DFT results

When Sn<sub>2</sub>GeS<sub>4</sub> (Cm) is calculated with r²SCAN+rVV10, the V<sub>zz</sub>(Sn) is 12.5 ×10²¹ V/m², the EFG asymmetry (Sn) is 0.57, the V<sub>zz</sub>(Ge) is -7.29 ×10²¹ V/m², the EFG asymmetry (Ge) is 0.32, the Ge quadrupolar coupling constant C<sub>Q</sub> (absolute value) is 34.6 MHz and the highest pure quadrupole resonance frequency of germanium is 5.71 MHz.